Computed values

K$_2$SBr$_5$Cl [I4mm] by PBEsol+D3(BJ) (remark: doubtful: the cell and its end members may not have kept one structure) -> enthalpy of mixing ΔH$_{mix}$ from the Fm$\bar{3}$m end members K$_2$SCl$_6$ and K$_2$SBr$_6$ 4.409 meV/atom